Task: estimate the derived from a calculation of effective masses (r²SCAN on HSE06+D3's structure, without spin-orbit coupling) result for PdSiS₃ in Pmma, no. 51.
Answer: minimum in-plane hole effective mass (r2SCAN) 0.52 m₀ and r2SCAN in-plane hole effective mass anisotropy ratio (max/min) 4.2